{"formula": "chalcopyrite-type CuN₂P", "xc": "r2SCAN meta-GGA", "formation energy [eV/atom]": -0.27}
{"formula": "PbZrSi2O8", "sg": "Pmma", "case": "(100) surface, against: GaN", "xc": "r2SCAN+rVV10", "semilocal ionisation energy [eV]": 8.18, "semilocal electron affinity [eV]": 6.28}